First-principles data

interface-adjacent O vacancy for o-Hf0.5Zr0.5O2(100) on a-SiO2, 1.8 Å into the orthorhombic Hf0.5Zr0.5O2 from interface 1, at a site bonded to 2 Hf + 1 Zr / HSE06 hybrid DFT (remark: one site in one model; this method missed its lab check) / 91Zr isotropic hyperfine interaction at the main spin-bearing atom, charge state +1: -50.6 MHz
an O vacancy near the interface of Hf0.5Zr0.5O2/SiO2 on Si(001), 0.9 Å into the amorphous Hf0.5Zr0.5O2 from interface 3, the second interface of SiO2 with Hf0.5Zr0.5O2, at a site bonded to 1 Si + 2 Zr / HSE06 hybrid DFT (remark: one site in one model; this method missed its lab check) / 91Zr isotropic hyperfine interaction at the main spin-bearing atom, charge state -1: -102.3 MHz